CaMgGa2 (space group P4/mmm); r²SCAN+D3(BJ)-ATM; density of states within about 0.4 eV of the Fermi energy: 0.291 states/eV per atom
Y2Pt3NiGe4 (space group C222), La_Y, on 1 of 6 sublattice sites; DFT-r2SCAN; density of states within about 0.4 eV of the Fermi energy: 0.506 states/eV per atom
MnCo4Ge6 (space group I-42m); HISS; density of states within about 0.4 eV of the Fermi energy: 0.197 states/eV per atom; spin polarisation near the Fermi level: 12.22 %; maximum local spin moment: 4.569 Bohr magnetons
Nb13Au3 (space group Amm2); DFT-HSE06; density of states within about 0.4 eV of the Fermi energy: 0.662 states/eV per atom
Pd10ZnCuBi2 (space group I4/mmm); DFT-PBEsol; density of states within about 0.4 eV of the Fermi energy: 0.665 states/eV per atom; Pd5ZnBi–Pd5CuBi mixing energy (P4/mmm endmembers as reference): 3.107 meV per atom
VGa2O4 (space group Imma), neutral O_i, 28-site supercell; DFT-r2SCAN; density of states within about 0.4 eV of the Fermi energy: 0.185 states/eV per atom; net spin magnetisation per cell: 0.001 Bohr magnetons; maximum local spin moment: 2.181 Bohr magnetons
IrCoRhAl4 (space group Amm2); DFT (LDA); density of states within about 0.4 eV of the Fermi energy: 0.413 states/eV per atom; IrRh2Al4–IrCo2Al4 mixing energy (Cmmm endmembers as reference): 6.094 meV per atom
CaAuIn2 (space group Cmcm); DFT-r2SCAN; density of states within about 0.4 eV of the Fermi energy: 0.303 states/eV per atom
TiRu4Al3 (space group I4/mmm), Mn_Ru, on 1 of 16 sublattice sites; DFT-r2SCAN; density of states within about 0.4 eV of the Fermi energy: 0.590 states/eV per atom; spin polarisation near the Fermi level: -4.25 %; net spin magnetisation per cell: 4.015 Bohr magnetons; maximum local spin moment: 3.615 Bohr magnetons
CsCl-type RuAl, Y_Ru, on 1 of 16 sublattice sites; DFT-r2SCAN; density of states within about 0.4 eV of the Fermi energy: 0.714 states/eV per atom
Zr2VCo3 (space group R-3m); optB88-vdW; density of states within about 0.4 eV of the Fermi energy: 1.076 states/eV per atom
Eu2Ca4Sn3Pb5 (space group C2); DFT-HSE06; density of states within about 0.4 eV of the Fermi energy: 0.382 states/eV per atom; spin polarisation near the Fermi level: 1.51 %; maximum local spin moment: 7.009 Bohr magnetons